monolayer MoS2 capped with amorphous HfO2, O dangling bond (backed by three Hf) (charge -1; 1.5 Å into the amorphous HfO2 from the interface; nearest its centre are O at 0.0 Å, Hf at 2.1 Å and Hf at 2.2 Å) in a stack by PBEsol on HSE06+D3(BJ) geometries (remark: atoms' shifts narrowly missed their lab check; one small model of the interface) → initial-state O 1s binding-energy shift caused by the defect (one atom 2.6 Å from the defect's centre, the higher in value of 2 sorts there) -0.13 eV, initial-state O 1s binding-energy shift caused by the defect (one atom 2.7 Å from the defect's centre) -0.26 eV, initial-state O 1s binding-energy shift caused by the defect (one atom 3.0 Å from the defect's centre) -0.24 eV, initial-state S 2p binding-energy shift caused by the defect (one atom 3.2 Å from the defect's centre) -0.21 eV, initial-state O 1s binding-energy shift caused by the defect (one atom 3.4 Å from the defect's centre) -0.12 eV, initial-state S 2p binding-energy shift caused by the defect (one atom 3.8 Å from the defect's centre) -0.15 eV